First-principles data

HSE06 predicts that Cs5Np2F12 (space group C2/m) has a theoretical minimum vertical gap between the valence and conduction bands of 0.24 eV. r2SCAN gives BaGaSiH (space group P3m1) a me* in the ab plane of 0.28 m₀ and an effective mass of electrons along the crystallographic c axis of 0.97 m₀. r²SCAN+rVV10 shifted to the HSE06 gap predicts that C7H6CuN5 (space group P21) has a long-wavelength index of refraction of 1.83, an ε_inf of 3.35, a refractive index at a wavelength of 589 nm of 1.90, a long-wavelength Δn of 0.114, an optical anisotropy Δn (589 nm) of 0.131 and an Abbe number (νd) of 15. r2SCAN gives intermetallic Fe2NiAl3 (space group Pmmm, orthorhombic) a B0 of 133 GPa.